{"compound": "orthorhombic K3TaNbSbO9", "space_group": "Amm2", "method": "PBEsol", "remark": "doubtful: the cell and its end members may not have kept one structure", "energy relative to the composition-weighted average of K3TaNb2O9 and K3TaSb2O9 in their Cmmm forms [meV/atom]": -12.41}
{"compound": "CrS2", "space_group": "I-42d", "system": "(110) surface, 5.4 Å film", "method": "PBE", "surface energy per unit area [J/m^2]": 0.14}
{"compound": "monoclinic W2MoGeSi5", "space_group": "Cm", "system": "neutral point defect Ge_Si (next to 1 Mo, 5 Si and 4 W), 27 atoms per supercell, pure elements as reference", "method": "PET-OMat-S (machine-learned potential)", "defect formation enthalpy ΔH_f [eV]": 0.71}
{"compound": "rhombohedral BiSbSe2Te", "space_group": "R-3m", "method": "PBE+D3(BJ)", "a-axis lattice constant [angstrom]": 4.168, "unit-cell parameter c [angstrom]": 57.57, "crystal density [g cm⁻³]": 7.089, "mean distance to the closest neighbouring atom [angstrom]": 2.907, "mean interlayer spacing ⟨d⟩ [angstrom]": 9.595}